Calculated properties

| formula | space group | functional | Fermi-level density of states [per eV per atom] |
|---|---|---|---|
| La₃Te₄ | I4̄3d | r²SCAN+rVV10 | 0.89 |
| SnIn₁₅Mg₄ | P4/mmm | r²SCAN | 0.36 |